Q: What does DFT (r2SCAN) give for the recoil ejection of WF2 from the surface of clean W(110) + 7.1 F/nm² (kick along the outward normal to the group WF2 as a whole with ligands that it shared with its neighbours, which has 10 W-W and 3 F-W bonds to the surface and whose W lies 1.55 Å below the highest atom, 0.85 nm² cell at 0 K) (remark: this method missed its lab check on differences between elements' cohesive energies)?
A: The rigid separation energy of neutral WF2 from the surface (no atoms relaxed) is 12.58 eV.